Simulation summary

the dissociative attachment process e + ZrCl₄ → Cl + ZrCl₃⁻ in the gas phase was studied in r²SCAN-D4//ωB97X-D3(BJ) (remark: not checked against measurements; a ground state's spin is unsure), where its thermochemical threshold energy at 0 K equals 3.66 eV.

Within r2SCAN, an O vacancy near the interface of amorphous Al2O3 on amorphous InGaZn4O7 (0.1 Å into the amorphous Al2O3 from interface 1, at a site bonded to 2 Al + 2 Zn, Fermi level at the VBM of amorphous InGaZn4O7, against O2 molecules) (remark: one site in one model; not checked against measurements) is found to have a formation energy (charge +1) of 3.85 eV.

Within r²SCAN with spin–orbit coupling, TaPt₂ (Cmcm) (r2SCAN structure, axes c < b < a) is found to have a mean Fermi velocity of 5.73 ×10⁵ m/s.

Within r²SCAN+rVV10, a short-circuited metal-ferroelectric-metal capacitor of P4mm BaTiO₃(001) with RuO₂-terminated SrRuO₃(001) as the metal (17 cation planes thick, ending in BaO, cubic perovskite SrRuO3 strained to fit the film, abrupt single-domain model, with Ca in place of all the outermost cations at its top interface, polarized away from the top interface, planes counted from the interface that the polarization points away from) (remark: not checked against measurements) is found to have a mean cation Bader charge in cation plane 1 of 1.64 e, a mean cation Bader charge in cation plane 2 of 2.31 e, a mean cation Bader charge in cation plane 3 of 1.56 e, a mean cation Bader charge in cation plane 4 of 2.30 e, a mean cation Bader charge in cation plane 5 of 1.56 e and a mean cation Bader charge in cation plane 6 of 2.30 e.

Within PBE0-D3(BJ)/SMD//B3LYP-D4 with 12 explicit outer waters, the reaction [CdF₃(H₂O)₃]⁻(aq) ⇌ [CdF₃(OH)(H₂O)₂]²⁻(aq) + H⁺(aq) (remark: the same calculation in ωB97M-V/SMD missed its lab check; the method's mean absolute error on like measurements is 2.2 log units) is found to have a pKa at 25 °C of 11.8.

Within RPBE//rev-vdW-DF2, atomic C adsorbed on Ru(0001) precovered with 11.8 F per nm² (1.02 nm² cell) (remark: the same calculation in rev-vdW-DF2 missed its lab check on clean surfaces) is found to have a formation energy (against CH4(g) and H2(g)) of 3.12 eV and a change in adsorption energy from the clean surface (positive if weaker) of 1.67 eV.

Within r²SCAN + harmonic transition-state theory, a Si DB backed by three O atoms near the Si(001)/SiO₂ interface (3.1 Å into the amorphous SiO2 from interface 1, total charge 0, reaction: Si• + H2 → Si-H + H) (remark: one path at one site in one model; an end point may not be fully relaxed; the products have a lower arrangement; only H's modes are counted; no tunnelling; the same calculation in HSE06 missed its lab check) is found to have a kinetic isotope effect on the reverse rate, hydrogen over deuterium (at 125 °C) of 2.3 and a kinetic isotope effect on the reverse rate, hydrogen over deuterium (at 400 °C) of 1.8.

Within HISS, amorphous indium gallium zinc oxide (In:Ga:Zn = 10:1:1 in atomic ratio) with interstitial oxygen (at a site where it rests at charge 0 as a peroxide ion, with O bonded to In at 2.28 Å, In at 2.28 Å, and O bonded to Ga at 1.92 Å, In at 2.23 Å, In at 2.60 Å, Fermi level at the conduction band minimum, against ½O2) (remark: a learned potential made the glass; not checked against measurements, and a related check on crystals missed; one site in one model; includes a lasting rearrangement of the glass) is found to have a formation energy (charge -2) of -1.20 eV.

Within HSE06, a vacancy of Ge in zinc-blende SiGe (F-43m) (an ordered alloy, charge -1, spin 1/2, about Cs symmetry, nucleus: Si with 3 Ge at 2.42 to 2.47 Å, 3.33 Å from the atom with the most spin) (remark: a lower, rearranged state exists; the state is in doubt; the ground state is unsure; the isotropic part lacks core polarization) is found to have a principal ²⁹Si hyperfine value (smallest in size) of -342 MHz, a principal ²⁹Si hyperfine value (middle in size) of -346 MHz and a principal ²⁹Si hyperfine value (largest in size) of -400 MHz.

The reaction O-H* + WF6 → O-WF5* + HF at a full inhibitor layer of aniline (bound by aniline + OH* → C6H6N* + H2O; 4.5 per nm²), less one molecule per cell, on amorphous Al₂O₃ with 7.2 OH/nm² (1.11 nm² cell, gas at 10 Pa) was studied in transition-state theory on HSE06-D3(BJ)//r²SCAN+rVV10 (remark: not checked against measurements; from a constrained structure, not a true saddle; one patch of a glass that a learned potential made; other bonds change too; the slab has a lower form; the true top may be higher; with estimated vibrations), where its log10 of the net rate per site in s⁻¹, ignoring competing reactions (250 °C) equals -12.9, its log10 of the net rate per site in s⁻¹, ignoring competing reactions (400 °C) equals -10.2 and its log10 of the net rate per site in s⁻¹, ignoring competing reactions (550 °C) equals -8.4.

Mg substituting for Zr (Mg_Zr) in ordered Hf₀.₅Zr₀.₅O₂ (Cmmm) was studied in DD-RSH-CAM (remark: this charge state isn't settled), where its distance from the Mg atom to its nearest neighbour, O (charge +2) equals 1.86 Å, its displacement of the Mg atom from the lattice site (charge +2) equals 0.51 Å, its distance from the Mg atom to its nearest neighbour, O (charge +1) equals 1.90 Å, its displacement of the Mg atom from the lattice site (charge +1) equals 0.42 Å, its distance from the Mg atom to its nearest neighbour, O (charge -1) equals 2.08 Å and its displacement of the Mg atom from the lattice site (charge -1) equals 0.10 Å.

the dissociation of SiCl₄* into SiCl₃* and Cl* on the Si-terminated HfSi(210) surface (lattice parameters b < c < a) was studied in r²SCAN+rVV10//rev-vdW-DF2 (remark: the same calculation in rev-vdW-DF2 missed its lab check; the saddle is mainly another motion than the bond's breaking), where its activation barrier from the adsorbed reactant equals 0.33 eV and its energy of the transition state relative to the gas-phase reactant equals -0.35 eV.